Relaxed structures from a DFT study of Si at the Σ19 (331)[1-10] symmetric tilt grain boundary in fcc Al

They can include metastable forms and reference structures, such as a clean host or a free molecule. Learned potentials proposed many of the starting structures, and made any amorphous part.

A bicrystal and its third vector (Al149Si), relaxed in r2SCAN:
150
Lattice="7.0616 -6.1562 0.0036 7.0616 6.1562 -0.0029 0.0012 -0.015 28.0659" pbc="T T T"
Al 2.847 -1.569 0.004
Al 5.672 -1.569 0.001
Al 8.496 -1.569 0.001
Al 11.322 -1.569 0.004
Al 7.084 4.585 0.001
Al 1.436 0.633 1.28
Al 4.26 0.635 1.28
Al 7.084 0.636 1.281
Al 9.909 0.635 1.28
Al 12.733 0.633 1.28
Al 4.26 -3.217 1.89
Al 7.084 -3.218 1.887
Al 9.909 -3.217 1.891
Al 5.672 2.939 1.888
Al 8.497 2.939 1.888
Al 2.848 -1.019 2.93
Al 5.672 -1.019 2.93
Al 8.497 -1.019 2.93
Al 11.321 -1.019 2.93
Al 7.085 5.137 2.927
Al 5.672 -4.842 3.881
Al 8.498 -4.842 3.882
Al 4.259 1.317 3.88
Al 7.085 1.317 3.88
Al 9.911 1.317 3.88
Al 4.26 -2.607 4.722
Al 7.085 -2.608 4.722
Al 9.91 -2.607 4.722
Al 5.673 3.55 4.718
Al 8.497 3.55 4.718
Al 7.085 5.827 5.648
Al 2.849 -0.331 5.651
Al 5.672 -0.328 5.653
Al 8.498 -0.328 5.653
Al 11.322 -0.331 5.652
Al 5.673 -4.205 6.586
Al 8.498 -4.206 6.587
Al 4.26 1.951 6.585
Al 7.085 1.952 6.588
Al 9.911 1.951 6.585
Al 4.261 -1.944 7.465
Al 7.086 -1.945 7.461
Al 9.911 -1.944 7.465
Al 5.675 4.211 7.463
Al 8.497 4.211 7.463
Al 7.086 -5.818 8.398
Al 2.85 0.339 8.396
Al 5.675 0.339 8.406
Al 8.497 0.339 8.406
Al 11.322 0.339 8.396
Al 5.673 -3.54 9.333
Al 8.5 -3.54 9.333
Al 4.265 2.616 9.334
Al 7.086 2.611 9.335
Al 9.908 2.616 9.334
Al 4.261 -1.304 10.169
Al 7.087 -1.312 10.171
Al 9.912 -1.304 10.17
Al 5.674 4.852 10.164
Al 8.499 4.852 10.164
Al 7.087 -5.123 11.119
Al 2.855 1.033 11.123
Al 5.684 1.026 11.137
Al 8.49 1.026 11.137
Al 11.319 1.033 11.123
Al 5.684 -2.914 12.17
Al 8.49 -2.915 12.17
Al 4.254 3.233 12.165
Al 7.087 3.233 12.159
Al 9.921 3.233 12.164
Si 7.087 -0.653 12.687
Al 1.444 -0.622 12.759
Al 4.29 -0.621 12.764
Al 9.884 -0.621 12.764
Al 12.729 -0.622 12.76
Al 7.088 -4.58 14.037
Al 2.847 1.574 14.029
Al 5.675 1.585 14.032
Al 8.5 1.586 14.032
Al 11.328 1.574 14.029
Al 7.089 -0.66 15.188
Al 1.437 -0.637 15.314
Al 4.255 -0.642 15.313
Al 9.922 -0.642 15.313
Al 12.74 -0.638 15.315
Al 5.674 -2.94 15.91
Al 8.503 -2.94 15.91
Al 4.267 3.211 15.911
Al 7.088 3.218 15.921
Al 9.909 3.211 15.912
Al 5.688 1 16.926
Al 8.488 1 16.926
Al 7.088 -5.138 16.956
Al 2.854 1.014 16.951
Al 11.323 1.014 16.951
Al 4.263 -1.321 17.905
Al 7.088 -1.314 17.863
Al 9.913 -1.321 17.905
Al 5.675 4.835 17.905
Al 8.501 4.835 17.905
Al 5.676 -3.553 18.738
Al 8.5 -3.553 18.739
Al 4.269 2.595 18.73
Al 7.088 2.596 18.734
Al 9.907 2.595 18.73
Al 7.088 -5.831 19.673
Al 2.852 0.324 19.669
Al 5.677 0.322 19.659
Al 8.498 0.322 19.659
Al 11.323 0.324 19.669
Al 4.262 -1.961 20.605
Al 7.088 -1.958 20.592
Al 9.913 -1.961 20.605
Al 5.675 4.194 20.602
Al 8.5 4.194 20.602
Al 5.675 -4.22 21.483
Al 8.499 -4.22 21.483
Al 4.264 1.935 21.478
Al 7.087 1.936 21.48
Al 9.91 1.935 21.478
Al 2.849 -0.347 22.421
Al 5.675 -0.348 22.416
Al 8.499 -0.348 22.416
Al 11.325 -0.347 22.421
Al 7.087 5.809 22.417
Al 4.261 -2.626 23.349
Al 7.087 -2.626 23.347
Al 9.913 -2.627 23.35
Al 5.675 3.53 23.347
Al 8.499 3.53 23.347
Al 5.675 -4.861 24.188
Al 8.499 -4.861 24.189
Al 4.263 1.296 24.184
Al 7.087 1.296 24.184
Al 9.911 1.296 24.184
Al 2.848 -1.04 25.141
Al 5.674 -1.04 25.138
Al 8.5 -1.04 25.138
Al 11.325 -1.04 25.141
Al 7.087 5.116 25.137
Al 4.262 -3.24 26.178
Al 7.087 -3.24 26.178
Al 9.911 -3.24 26.179
Al 5.674 2.916 26.176
Al 8.499 2.916 26.176
Al 1.437 0.612 26.785
Al 4.261 0.611 26.784
Al 7.086 0.609 26.785
Al 9.912 0.611 26.784
Al 12.736 0.612 26.785
